| Formula | Case | Method | Remark | Result |
|---|---|---|---|---|
| amorphous indium gallium zinc oxide with an atomic ratio of In:Ga:Zn = 1:1:2 | O atom (neighbours Ga at 1.87 Å (which has 4 O), In at 2.09 Å (6 O), Zn at 2.12 Å (4 O), In at 2.29 Å (6 O); 3.66 Å from the defect) at interstitial H (charge -1; as H on metal; nearest metals Ga at 1.6 Å, Zn at 2.1 Å, Ga at 2.6 Å, Zn at 2.7 Å and Ga at 3.1 Å) | LAK on r²SCAN geometries | such values missed their lab check; a learned potential made the glass; usually not the lowest form at this charge | electric quadrupole coupling constant C_Q of the O-17 nucleus 2.18 MHz; η (EFG) 0.86 |
| gaseous Mo(CO)5 | name: pentacarbonylmolybdenum | binary-encounter-Bethe (BEB) theory on Hartree-Fock orbitals with an ωB97M-V threshold | not checked against measurements; its ionization threshold is unsure; Hartree-Fock's electronic state may differ from DFT's | Maxwellian EII rate coefficient at kT_e = 2 eV 9.5e-16 m³/s; Maxwellian EII rate coefficient at kT_e = 3 eV 5.2e-15 m³/s; Maxwellian EII rate coefficient at kT_e = 5 eV 2.6e-14 m³/s; Maxwellian EII rate coefficient at kT_e = 10 eV 1.2e-13 m³/s |